Computed values

When Ga(NMe2)3 adsorbed on hydroxylated bixbyite In2O3(111), with 3.4 bridging OH per nm² (coverage 0.56 per nm², intact) is calculated with r2SCAN+rVV10 (remark: a bond of the surface opens), the net Bader charge on the adsorbate is 0.12 e and the vacuum level shift on adsorption is -0.09 eV.
We ran LAK on r2SCAN geometries on a Zn atom (bonded to 4 O and 1 H; to 5 O without the defect; 2.17 Å from the defect) at an O vacancy holding one H (charge +1; as H on metal; the missing O was bonded to 2 In and 2 Zn; nearest metals In at 2.2 Å, Zn at 2.3 Å, Zn at 3.2 Å, In at 3.3 Å and Ga at 3.5 Å) in amorphous InGaZnO4 of low density (5.24 g/cm³) (remark: such values missed their lab check; a learned potential made the glass; includes a lasting rearrangement of the glass) and found that its quadrupole coupling C_Q of ⁶⁷Zn is -38.6 MHz.
We ran transition-state theory on rev-vdW-DF2//r2SCAN+rVV10 on the reaction O-H* + Ru(EtCp)2 → O-Ru(EtCp)* + EtCpH (Ru(EtCp)2 = bis(ethylcyclopentadienyl)ruthenium) at a full inhibitor layer of butanethiol (bound by BuSH + OH* → C4H9S* + H2O; 3.3 per nm²) on OH-terminated amorphous HfO2 (6.7 OH nm⁻²) (1.19 nm² cell, gas at 10 Pa) (remark: not checked against measurements; from a constrained structure, not a true saddle; one patch of a glass that a learned potential made; the separated products may be too high; with estimated vibrations) and found that its log10 of the net rate per site in s⁻¹, ignoring competing reactions (150 °C) is -14.5, its log10 of the net rate per site in s⁻¹, ignoring competing reactions (250 °C) is -12.1 and its log10 of the net rate per site in s⁻¹, ignoring competing reactions (350 °C) is -10.4.
We ran rev-vdW-DF2//r2SCAN+rVV10 on the reaction HF(g) → F(surface) + 1/2 H2(g) on F/Ir(111) with 11.8 F atoms nm⁻² adsorbed on the originally clean surface (0.76 nm² cell) (remark: r2SCAN+rVV10 missed its lab check) and found that its mean reaction energy (from zero up to this coverage) is 0.31 eV.
When an O atom (bonded to 1 Ga and 3 Zn; 2.44 Å from the defect) at an O vacancy holding one H (charge -1; as H on metal; the missing O was bonded to 2 Ga and 1 Zn; nearest metals Ga at 1.7 Å, Zn at 1.8 Å, Ga at 2.5 Å, Zn at 3.1 Å and Zn at 3.3 Å) in amorphous Ga-Zn-O with Ga:Zn = 1:5 is calculated with LAK on r2SCAN geometries (remark: such values missed their lab check; a learned potential made the glass; metals trap two of the electrons, and in HSE06 such forms are almost never as stable as charge +1; the sign means little, as η is near 1), the quadrupole coupling C_Q of ¹⁷O is 3.10 MHz.
When the reaction [C4H9S]* + Mo(NtBu)2(NMe2)2 → NMe2* + [C4H9S]Mo(NtBu)2(NMe2) (Mo(NtBu)2(NMe2)2 = bis(tert-butylimido)bis(dimethylamido)molybdenum) at a full inhibitor layer of butanethiol (bound by BuSH → C4H9S* + ½ H2; 5.9 per nm²) on bare Mo(110) (1.54 nm² cell, gas at 10 Pa) is calculated with transition-state theory on rev-vdW-DF2//r2SCAN+rVV10 (remark: not checked against measurements; a surface atom is drawn up, over an unknown barrier; an inhibitor lifts off the surface, over an unknown barrier; from a constrained structure, not a true saddle; the final products' energy is unknown; with estimated vibrations), the log10 of the net rate per site in s⁻¹, ignoring competing reactions (150 °C) is -100.3, the log10 of the net rate per site in s⁻¹, ignoring competing reactions (250 °C) is -82.3 and the log10 of the net rate per site in s⁻¹, ignoring competing reactions (350 °C) is -70.1.
We ran DD-RSH-CAM on B_Sb in InSb (remark: a further charge may be stable; this method missed its lab check) and found that its highest stable charge is 0.00 e and its lowest stable charge is -2 e.
When interstitial O2 in amorphous In-Ga-O (In:Ga = 2:1) (at a site beside a void where it rests at charge 0 as a triplet O2 molecule, with O bonded to In at 2.40 Å, and O bonded to In at 2.63 Å) is calculated with HISS (remark: a learned potential made the glass; not checked against measurements, and a related check on crystals missed; one site in one model), the transition level below conduction band (0/-2) is 1.25 eV, the transition level below conduction band (0/-1) is 1.96 eV and the transition level below conduction band (-1/-2) is 0.54 eV.
When the homogeneous gas reaction WF6 + SiCl3 → WF5 + SiCl3F (abstraction route) is calculated with PW6B95-D3(BJ)//ωB97X-D3(BJ) (remark: the same calculation in ωB97M-V missed its lab check on transition metals' reaction enthalpies; strong spin-orbit coupling is left out), the reaction enthalpy at 298 K is -138.4 kJ/mol.
When Mo(CO)2(NH3) → Mo(CO)2 + NH3 (gas phase) is calculated with ωB97M-V//ωB97X-D3(BJ) (remark: not checked against measurements; a ground state's spin is unsure), the bond dissociation energy at 0 K is 1.22 eV.
When interstitial C at an asymmetric Σ75 (3 -4 0)/(2 -11 10) GB in fcc Rh, 52.2° (site ranked 100 of 141 from the most stable by a learned potential, 0.92 solute atoms per nm²) is calculated with LAK + Landauer transport (remark: the same calculation in r2SCAN missed its lab check on pure metals' clean boundaries; it moved off that site as it relaxed), the specific resistance added to the clean boundary's is 0.012 fΩ m², the specific resistance is 0.415 fΩ m², the mean electron reflection probability (incident from the (3 -4 0) grain) is 49.5 %, the mean electron reflection probability (incident from the (2 -11 10) grain) is 49.1 % and the Landauer conductance per area is 1.188 ×10¹⁵ S/m².
We ran PBE0-D3(BJ)//ωB97X-D3(BJ) on Br⁻ production by DEA to gas-phase WClBr with WCl as the neutral fragment (remark: not checked against measurements; a ground state's spin is unsure) and found that its thermochemical threshold energy at 0 K is 0.63 eV.
We ran PBEsol ΔSCF on r2SCAN+rVV10 geometries on a surface N atom (bonded to 2 Si, and to In of the adsorbate; 1.4 Å below the adsorbate-free surface's top heavy atom) beside the adsorbed product of the step N-H* + InMe3 → N-InMe2* + CH4 on β-Si3N4 (0001) with surface densities of 6.0 nm⁻² for NH2 and 6.0 nm⁻² for NH (coverage 0.67 per nm²) (remark: its lab check passed, but had no case like this; the product may have lower forms) and found that its core-level N 1s binding energy (from the vacuum level of the adsorbate-free surface, calibrated to one measured line) is 399.86 eV and its core-level N 1s binding-energy shift (relative to the substrate's own line) is -0.69 eV.
We ran transition-state theory on r2SCAN+rVV10 on one Ar atom in low-density SiO2 glass (at one cell's bottleneck, in a ring of 9 Si and 9 O atoms, centred 2.61 Å from the nearest atom of the undisturbed glass, closest contact Ar to O 2.83 Å) (remark: not checked against measurements; the glass is a bond-switching model; uncertain by an order of magnitude or more; a real film may be far more permeable) and found that its log10 of the permeability in mol/(m s Pa) (that cell's, dilute gas, 25 °C) is -15.1, its log10 of the permeability in mol/(m s Pa) (that cell's, dilute gas, 200 °C) is -14.5, its log10 of the permeability in mol/(m s Pa) (that cell's, dilute gas, 400 °C) is -14.1 and its log10 of the permeability in mol/(m s Pa) (that cell's, dilute gas, 900 °C) is -13.8.
When the reactant complex of the gas-phase protolysis Al(CH3)2Cl + HN(CH3)2 → Al(N(CH3)2)(CH3)2 + HCl (singlet) is calculated with r2SCAN-D4//ωB97X-D3(BJ) (remark: not checked against measurements), the enthalpy at 298 K relative to the separated reactants is -135.5 kJ/mol.
When anatase TiO2:Al,F (2 Al replacing Ti, 2 F replacing O, 8-formula-unit cell) (lowest arrangement found, stress-free, space group P2221, the ideal anatase cell's axes a ≤ b, single domain at 0 K and fixed strain) is calculated with GGA-PBEsol (remark: the same calculation in r2SCAN+rVV10 missed its lab check), the permittivity between fields of ±1 MV/cm (along b) is 39.8, the polarization induced by 1 MV/cm (along b) is 3.43 μC/cm² and the energy density stored at 1 MV/cm (along b) is 1.69 J/cm³.
We ran HSE06 at r2SCAN's lattice on the (Ti_Zr–C_O) defect complex in monoclinic ZrO2 (No. 14) (charge -2, at a 4-fold site of O, C1 symmetry, local vibrational mode: the only one, mainly a stretch of Ti-C) (remark: its lab check passed, but had no case like this; the structure may be metastable in r2SCAN) and found that its harmonic wavenumber is 896 cm-1.
When the (H_i–N_O) defect complex in anatase TiO2 (charge +1, spin 1/2, about Cs symmetry, nucleus: O with 3 Ti at 1.93 to 1.98 Å, 3.09 Å from the atom with the most spin) is calculated with r2SCAN on HSE06 geometries (remark: this charge is never the stable one; in a test radical the isotropic part was over 25% off the all-electron value), the isotropic ¹⁷O hyperfine coupling a is -2.11 MHz and the axial ¹⁷O hyperfine coupling b (A∥ = a + 2b) is -1.61 MHz.
When single Zr atom on freestanding 1T-HfS2 monolayer with two S vacancies at nearest sites on opposite faces (where it lands) is calculated with r2SCAN+rVV10 (remark: this method missed its lab check), the distance from the sheet's mid-plane is 2.50 Å.
We ran HSE on an O vacancy with added N near the interface of amorphous SiO2 on amorphous InGaZnO4 (2.2 Å into the amorphous InGaZnO4 from interface 1) (remark: one site in one model; not checked against measurements) and found that its binding energy (positive if bound) relative to a free N atom (charge 0 before and after) is 3.70 eV and its binding energy (positive if bound) relative to a free N atom (Fermi level at the CBM of amorphous InGaZnO4) is 4.63 eV.
We ran rev-vdW-DF2 on TiCl4 on the bare RuAl(110) surface (coverage 1.00 per nm², intact) (remark: partly dissociated, with a bond stretched by over 18%; at best metastable, as a reacted form is lower in r2SCAN+rVV10) and found that its shortest bond from adsorbate Ti to surface Ru is 2.14 Å.
We ran r²SCAN on an O vacancy with added NH near the a-Al2O3/a-In3GaZn2O8 interface (0.4 Å into the amorphous Al2O3 from interface 1) (remark: one site in one model; shallow levels aren't counted) and found that its stable charge across the gap of amorphous In3GaZn2O8 is 0.00 e.
When the gas-phase dissociative electron attachment e⁻ + Ti(NMe2)(OH) → Ti(NMe2)⁻ + OH is calculated with PBE0-D3(BJ)//ωB97X-D3(BJ) (remark: not checked against measurements), the thermochemical threshold energy at 0 K is 4.53 eV.
When the first intermediate in the aqueous cleavage of the Si-O bond of SiF3-OB(OH)2 (a cluster model of borosilicate glass) by water (helped by H3PO4) (3 further explicit waters, etchant at 1 mol/L, associative path; at this point: adduct) is calculated with B3LYP-D4/C-PCM, the Si-O distance (bond to the leaving group) is 1.650 Å.